First-principles data

1. Mg5Rh6Bi (Cmmm, #65): r2SCAN energy width ΔE of the hyperbolic window 0.00 eV, absorptive part ε2 of the interband dielectric function averaged from 800 to 2500 nm 24
2. LaFeNi3Cu (P-6m2): r2SCAN energy width ΔE of the hyperbolic window 0.00 eV, absorptive part ε2 of the interband dielectric function averaged from 800 to 2500 nm 42
3. MoRh5 (Cmmm): r2SCAN energy width ΔE of the hyperbolic window 0.00 eV, absorptive part ε2 of the interband dielectric function averaged from 800 to 2500 nm 103
4. TaMoSe4 (P-6m2, #187): r2SCAN+rVV10 energy width ΔE of the hyperbolic window 0.14 eV, absorptive part ε2 of the interband dielectric function averaged from 800 to 2500 nm 2.4
5. In5Sn (R32, #155): r2SCAN energy width ΔE of the hyperbolic window 0.00 eV, absorptive part ε2 of the interband dielectric function averaged from 800 to 2500 nm 82
6. Ca4MgTa3N8 (R-3m, #166): r2SCAN energy width ΔE of the hyperbolic window 0.00 eV, absorptive part ε2 of the interband dielectric function averaged from 800 to 2500 nm 0.85
7. La6Au5In (Immm): r2SCAN energy width ΔE of the hyperbolic window 0.00 eV, absorptive part ε2 of the interband dielectric function averaged from 800 to 2500 nm 34
8. Sr2Cu6Zn3 (R-3c): r2SCAN energy width ΔE of the hyperbolic window 0.00 eV, absorptive part ε2 of the interband dielectric function averaged from 800 to 2500 nm 33